Task: estimate the r²SCAN + Landauer transport result for P at the Σ9 (114)[1-10] symmetric tilt grain boundary in bcc Mo (substituting for Mo, 2.37 solute atoms per nm²) (remark: this method missed its lab check on pure metals' clean boundaries; the functionals differ widely on the added resistance; may not be converged).
Answer: excess specific resistance relative to the clean boundary -0.034 fΩ m², AR 0.857 fΩ m², average probability of electron reflection 51.3 % and Landauer conductance per unit area 0.5987 ×10¹⁵ S/m²

Task: estimate the LAK + Landauer transport result for an O guest atom in an interstitial hole of the asymmetric 77° (9 $\bar{5}$ $\bar{4}$ $\bar{3}$)/($\bar{3}$ 8 $\bar{5}$ $\bar{7}$) grain boundary of A3 (hcp) Ru (ML-potential energy ranking 2 of 116 (1 = lowest energy), solute loading 1.09 atoms per nm²) (remark: the same calculation in r2SCAN missed its lab check on pure metals' clean boundaries).
Answer: excess specific resistance relative to the clean boundary 0.055 fΩ m², AR 0.768 fΩ m², average electron reflection coefficient, incident from the (9 $\bar{5}$ $\bar{4}$ $\bar{3}$) grain 53.3 %, average electron reflection coefficient, incident from the ($\bar{3}$ 8 $\bar{5}$ $\bar{7}$) grain 56.8 % and Landauer conductance per unit area 0.7168 ×10¹⁵ S/m²